Computed values

| crystal | space group | case | theory | remark | result |
|---|---|---|---|---|---|
| bare, unpassivated (110) NiAl | - | surface Ni atom (bonded to 6 Al and 4 Ni, and to Ga of the adsorbate; 0.2 Å below the adsorbate-free surface's top heavy atom) beside intact adsorbed GaEt3, at a coverage of 1.08/nm² | r²SCAN on r²SCAN+rVV10 geometries | at best metastable, as a reacted form is lower | initial-state Bader charge of Ni (no core hole) -1.85 e; Bader charge on core-ionised Ni, counting the hole's positive charge -1.06 e |
| H interstitial in amorphous InGaZnO$_{4}$ | - | sample #7 (168 atoms), Fermi level at the CBM, relative to ½H$_{2}$ | HSE | a learned potential made the glass; not checked against measurements; includes a lasting rearrangement of the glass | formation energy E$_{f}$ at the most favorable site for OH with two neighboring trapped electrons at charge -1 -0.02 eV |
| diamond cubic silicon | - | substitutional copper ($\mathrm{Cu_{Si}}$), charge 0, spin 1/2, about Cs symmetry, nucleus: Si with 1 Cu at 2.28 Å and 3 Si at 2.32 to 2.37 Å, 3.8 Å from the atom with the most spin | DD-PBE0 on HSE06 geometries | not the lowest state that a search found; not HSE06's ground state; may be spin-contaminated; sensitive to the k-mesh; rough, as it's sensitive to the k-mesh; the isotropic part lacks core polarization | ²⁹Si isotropic hyperfine coupling constant -26.0 MHz; anisotropic HF interaction constant b for ²⁹Si (defined by A∥ = a + 2b) -6.68 MHz |
| C | Fd-3m | Sc on C's site | r²SCAN | - | nearest-neighbor Sc-C distance (charge state -1) 1.86 Å; off-centre displacement of the Sc atom at charge -1 0.11 Å |
| β-phase Ga$_{2}$O$_{3}$ (C2/m) at a doping level of 1.6×10²¹ cm⁻³ (Ce substituting for 4.17% of the Ga atoms) | - | neutral impurity under periodic boundary conditions, site surrounded by 6 O, site-symmetry group m (C$_{s}$), cell held at the undoped r2SCAN lattice, without spin-orbit coupling | LAK on r²SCAN geometries | not checked against measurements; dopant states pin the Fermi level, so the carrier count is an estimate | mean energy of the second-lowest majority-spin Ce f level in the conduction band (above the valence band edge) 5.59 eV; bottom of the second-lowest majority-spin Ce f level in the conduction band (above the valence band edge) 5.16 eV; top of the second-lowest majority-spin Ce f level in the conduction band (above the valence band edge) 5.95 eV; filling of the second-lowest majority-spin Ce f level in the conduction band 0.0 %; share on Ce of the second-lowest majority-spin Ce f level in the conduction band 89 % |
| amorphous Al2O3 with 7.2 OH per nm², carrying the product of O-H* + Ru(tmm)(CO)3 → O-Ru(CO)3(tmm·H)* | - | H2 adsorbed, 1.11 nm² cell | r²SCAN+rVV10 | one patch of a glass that a learned potential made; the precursor's own reaction is doubtful; the slab has a lower form | minimum distance between hydrogen atoms of the molecule and surface hydrogen atoms 2.23 Å; net QTAIM (Bader) charge of the adsorbed species 0.00 e |
| Li–Ca pair (neutral atoms, isolated) | - | state: lowest found, ratio: interaction energy / unscreened nuclear repulsion energy | scalar-relativistic r²SCAN | not checked against measurements | screening function at an interatomic distance of 0.7 Å 0.0644; screening function at an interatomic distance of 0.8 Å 0.0506; screening function at an interatomic distance of 0.9 Å 0.0389; screening function at an interatomic distance of 1 Å 0.0294; screening function at an interatomic distance of 1.1 Å 0.0221; screening function at an interatomic distance of 1.2 Å 0.0166 |
| sinoite (disilicon dinitride oxide) | - | arsenic-for-nitrogen substitution ($\mathrm{As_{N}}$) | HSE | - | nearest-neighbor As-N distance (charge state +2) 2.17 Å; off-centre displacement of the As atom at charge +2 1.45 Å; nearest-neighbor As-Si distance (charge state +1) 2.20 Å; off-centre displacement of the As atom at charge +1 0.82 Å; nearest-neighbor As-Si distance (charge state 0) 2.20 Å; off-centre displacement of the As atom at charge 0 1.11 Å |
| SiFI/CoSi$_{2}$(111) (Si-terminated) | - | - | rev-vdW-DF2 | - | shortest Si-Co distance (adsorbate Si, surface Co) 2.20 Å; minimum Si(ads)-Si(surf) bond distance 2.38 Å; d_F–Si of the adsorbed species 1.62 Å; d_Si–I of the adsorbed species 2.48 Å |
| H-Ge(100) surface (2×1, 1 H on each dimer atom) | - | etch step (*Ge)2(*GeH)GeH + HF(g) + H2O(g) → (*Ge)2GeHF + *GeH2 + H2O(g) (HF breaking the Ge-Ge dimer bond, with H2O as the proton's relay), lateral cell size: 1.28 nm² | HSE06-D3(BJ)//r²SCAN+rVV10 | r2SCAN+rVV10 missed its lab check on barriers | activation energy E$_{a}$ with respect to the adsorbed reactant state 1.58 eV; relative TS energy (separated reactants = 0) 0.86 eV; reverse activation barrier with respect to the adsorbed final state 1.40 eV |
| SiMe3(NEt2) adsorbed on bare Co(0001) | - | molecular adsorbate, areal density 0.68 nm⁻² | vdW-DF2 | the same calculation in r2SCAN+rVV10 missed its lab check; at best metastable, as a reacted form is lower in r2SCAN+rVV10 | E$_{ad}$ (negative values indicate attraction to the surface) -0.58 eV |
| bixbyite indium oxide | Ia-3 | nitrogen-nitrogen pair ($\mathrm{N_{O}}$–$\mathrm{N_{O}}$), charge +3, spin 1/2, about C1 symmetry, nucleus: In with 5 O at 2.09 to 2.20 Å and 1 N at 2.45 Å, 2.45 Å from the atom with the most spin | HSE | the isotropic part lacks core polarization | principal ¹¹⁵In hyperfine coupling constant of smallest magnitude 64.8 MHz; ¹¹⁵In A-tensor principal component (middle in magnitude) 67.1 MHz; largest-magnitude principal value of the ¹¹⁵In hyperfine tensor 117 MHz |
| α-In$_{2}$Se$_{3}$-type Ga$_{2}$Se$_{3}$ monolayer | - | under -4% biaxial strain, relaxed from a polar initial structure, fourfold-coordinated metal at the bottom and sixfold-coordinated metal on top | DFT-LDA | not checked against measurements | VB edge position relative to E$_{vac}$ on the upper side -5.751 eV; E$_{C}$ − E$_{vac}$,top -4.967 eV |
| the 180° domain wall on (31-40) in wurtzite MgTe | - | an IDB* with a kink every 3½ cells, whose step moves those kinks, at -3% biaxial strain across the polar axis | r²SCAN+rVV10 | not checked against measurements; small changes of the gap are unreliable | calculated band gap (of a single domain, on the supercell's k-mesh) 3.09 eV; calculated band gap (with the walls, on the supercell's k-mesh) 3.13 eV; E$_{VBM}$ − E$_{VBM}$(single domain) 0.00 eV; conduction band edge relative to a single domain's 0.04 eV |
| Si at the Σ9 (114)[1-10] symmetric tilt grain boundary in fcc Ir | - | substituting for Ir 1.6 Å from the boundary plane, one solute atom per 1.25 nm² | r²SCAN | this method missed its lab check | E$_{seg}$ vs. substitutional solute in bulk Ir (E$_{seg}$ < 0: segregation favored) -0.55 eV |
| an isolated pair of neutral Ga and Y atoms | - | lowest electronic state found, relative to the separate atoms | scalar-relativistic Hartree-Fock | not checked against measurements | pair interaction energy at an interatomic distance of 0.7 Å 589.2 eV; pair interaction energy at an interatomic distance of 0.8 Å 347.7 eV; pair interaction energy at an interatomic distance of 0.9 Å 218.1 eV; pair interaction energy at an interatomic distance of 1 Å 142.9 eV; pair interaction energy at an interatomic distance of 1.1 Å 95.86 eV; pair interaction energy at an interatomic distance of 1.2 Å 64.86 eV |
| wurtzite GaN with Sc on 50% of the cation sites | - | stress-free, one quasi-random Ga24Sc24N48 cell, single domain | r²SCAN+rVV10 | not checked against measurements | piezoelectric stress coefficient e$_{33}$ 2.75 C/m²; piezoelectric stress coefficient e$_{31}$ -0.62 C/m²; piezoelectric stress coefficient e$_{15}$ -0.19 C/m²; e31,f piezoelectric coefficient of a substrate-clamped film -3.03 C/m² |
| single Ag atom on freestanding monolayer 1H-MoS$_{2}$ with an O_S substitutional defect in the upper face | - | - | RPBE on r²SCAN+rVV10 geometries | the same calculation in r2SCAN+rVV10 missed its lab check | binding energy at the most stable site, relative to the free atom (positive = bound) 0.11 eV; transition-state energy relative to the isolated atom, for passage through the sheet 6.60 eV; energy change from an adatom on the pristine sheet to the most stable site 0.05 eV; energy difference between the penetration transition state and an adatom on the pristine sheet, positive if the transition state is higher 6.75 eV |
| clean a-HfO$_{2}$ | - | in-plane supercell area: 1.19 nm2 | r²SCAN+rVV10 | one patch of a glass that a learned potential made | E$_{HOMO}$ of the slab (vs. vacuum level) -7.09 eV; CBM of the slab vs. vacuum -2.80 eV |
| reaction Ru(EtCp)2(g) + Al(CH3)3(g) → RuAl(s) + 2.12 cyclo[C(CHCH3)CHCHCHCH](g) + 7/10 H2(g) + 2.16 CH4(g) | - | - | ωB97M(2) with measured sublimation enthalpies and rev-vdW-DF2's formation energy of the solid | the same calculation in ωB97M-V missed its lab check | change in enthalpy on reaction, ΔH, at 298 K 1.19 eV |
| reaction 2 CoH(PF3)4(g) + 9 Al(CH3)3(g) + 7/2 H2(g) → Co2Al9(s) + 8 PF3(g) + 18 CH3(g) + 9 CH4(g) | - | - | RPBE//rev-vdW-DF2 | this method missed its lab check, putting depositions too far uphill | electronic energy of reaction 23.20 eV; reaction free energy at 200 °C with each gas at 1 bar 9.30 eV; reaction free energy at 300 °C with each gas at 1 bar 6.68 eV; reaction free energy at 400 °C with each gas at 1 bar 4.13 eV |
| pristine (111) face of Cu$_{2}$O | - | ordered monolayer of the amine C4H11N (R-NH2 → RNH2*, R = butyl), areal density 3.23 nm⁻², 1-molecule supercell | r²SCAN+rVV10 on rev-vdW-DF2 geometries | this kind of calculation missed its lab check; such changes were mostly too negative; a non-stoichiometric surface may be more stable; includes a rearrangement of the surface | change in work function after coating, taken as the vacuum-level step with band bending neglected -2.51 eV |
| monoclinic ZrO2 | P21/c | C on O's site next to Mg on Zr's site, charge +2, at a 3-fold site of O, C1 symmetry | RPBE at r²SCAN's lattice | - | ⟨d(C–O)⟩ over 2 O neighbors of the defect C 1.331 Å |
| (0001) surface of β-Si$_{3}$N$_{4}$ with NH$_{2}$ and NH coverages of 6.0 and 6.0 nm⁻² | - | C atom (in C7H9Ru; bonded to 3 H and C) of the adsorbed product of the step N-H* + Ru(EtCp)2 → N-Ru(EtCp)* + EtCpH, at a coverage of 0.67/nm² | r²SCAN on r²SCAN+rVV10 geometries | the product may have lower forms | initial-state Bader charge of C (no core hole) 0.02 e; Bader charge on core-ionised C, counting the hole's positive charge -1.12 e; change in adsorbate Bader electron population from the ground state to the core-hole state (overestimates electron transfer) 0.10 |
| amorphous oxide with a metal composition of In:Ga:Zn = 1:1:2 | - | metal atom (of those within 4 Å) whose 1s level changes most at an O vacancy (charge +2) | r²SCAN | such values missed their lab check; a learned potential made the glass; some sites include a lasting rearrangement of the glass | average absolute value of e²qQ/h (C_Q) for ⁶⁷Zn at 9 such sites occupied by zinc 49.6 MHz; lowest absolute value of C_Q(⁶⁷Zn) across 9 Zn-occupied sites 38.4 MHz; max abs(C_Q) of ⁶⁷Zn over 9 sites where the atom is Zn 58.0 MHz; 1σ scatter of absolute ⁶⁷Zn C_Q values over 9 sites occupied by Zn 5.9 MHz |
| the reaction BH2* → BH* + H* on W(110) | - | - | rev-vdW-DF2 | this method missed its lab check | E$_{TS}$ − E$_{IS}$, with the adsorbed reactant as initial state 0.37 eV |
| the reactant complex of the gas-phase reaction Al(CH3CH(CH3)O)(CH3)2 + SiH3OSiOSiH3 → Al(Si(CH3)(OSiH3)2)(CH3CH(CH3)O)(CH3) | - | singlet; second reactant: a molecular model of a twofold Si, which is a silylene; surface modeled: silica | PBE0-D3(BJ)//ωB97X-D3(BJ) | not checked against measurements | H − H(separated reactants) at 298 K -89.2 kJ/mol |
| polar orthorhombic (Pca21) ZrO2 with Y on 6.25% of the cation sites and compensating vacancies on 1.56% of the O sites | - | clamped to the polar phase's (111) plane at -2% biaxial strain, in its own lowest orientation, one quasi-random Zr30Y2O63 cell | r²SCAN+rVV10 | - | unit-cell volume per cation site 33.55 Å³; average in-plane stress (positive = tensile, negative = compressive) -7.5 GPa |
| gas-phase dissociative electron attachment e⁻ + SnMe2(iPr) → SnMe(iPr)⁻ + CH3 | - | - | ωB97M-V//ωB97X-D3(BJ) | not checked against measurements | thermodynamic threshold (T = 0 K) 0.90 eV |
| amorphous SiO$_{2}$ with 4.1×10¹⁴ OH/cm² | - | dichlorodimethylsilane adsorbed, 1.45 nm² periodic slab model | transition-state theory on r²SCAN+rVV10 | not checked against measurements; one patch of a glass that a learned potential made; the slab has a lower form | k$_{B}$ T² d ln k$_{des}$/dT for molecular desorption at 250 °C 0.67 eV; log10(ν$_{des}$ / s⁻¹) for desorption of the intact molecule at 250 °C 16.3; log10(k$_{des}$/s⁻¹) for molecular desorption at 150 °C 8.3; log10(k$_{des}$/s⁻¹) for molecular desorption at 250 °C 9.8; log10(k$_{des}$/s⁻¹) for molecular desorption at 350 °C 10.9; log10(k$_{des}$/s⁻¹) for molecular desorption at 450 °C 11.6 |
| EtNH2 adsorbed on bare TiN(100) | - | coverage 0.86 per nm², intact | r²SCAN+rVV10 | - | Bader charge on the adsorbate (net, positive for electron loss) 0.02 e; work function change upon adsorption -0.59 eV |
| hydroxylated wurtzite ZnO(0001) with 5.6 bridging OH per nm², in which 5.5 OH per nm² have been swapped for Cl | - | in-plane supercell area: 1.08 nm2 | HSE06//r²SCAN+rVV10 | the polar slab has an unscreened field | change in the vacuum level from the unmodified surface, with potentials aligned deep in the slab 3.27 eV |